Q: What does DD-PBE0 give for Ca₂MnO₆Zr (space group Fm3̄m, cubic) (remark: not the ground state)?
A: The largest spin moment on one atom is 2.788 μB.